First-principles data

HSE06 predicts that NaI (Fm-3m, #225) has a calculated widest gap in the density of states around EF of 4.781 eV and a calculated energy gap between occupied and unoccupied states of 4.781 eV. Experiment gives it a band gap of 5.9 eV.
HSE06 gives PtSnS (P213) a calculated direct band gap of 1.427 eV.
LDA gives SiSn (P3m1, #156) (remark: doubtful) an electronic density of states near the Fermi level (within about 0.4 eV) of 0.165 states/eV per atom.
PET-OMAD-S (machine-learned potential) predicts that a (001) slab of MoAl12 (Im-3, #204) (3.8 Å film) has an E_surf of 1.36 J m⁻².